DFT results

* orthorhombic HfO2 (hafnium oxide) in Pca21, orthorhombic, substitutional Ti on the Hf site adjacent to substitutional Zr on the Hf site, charge -2, spin 1, about C1 symmetry, nucleus: Ti with 7 O at 2.15 to 2.40 Å, part of the defect and with the most spin: r2SCAN on HSE06 geometries (remark: the electron may be partly the host's own) net spin on the atom (in its Voronoi cell) 1.570 electrons
* 4H-SiC, antisite Si on the C sublattice adjacent to substitutional vanadium on the Si site, 4H polytype, charge 0, spin 1/2, on the quasi-cubic site of C and the quasi-cubic site of Si, about C1 symmetry, nucleus: V with 4 C at 1.90 to 2.40 Å and 2 Si at 2.28 to 2.61 Å, part of the defect and with the most spin: r2SCAN on HSE06 geometries net spin on the atom (in its Voronoi cell) 0.894 electrons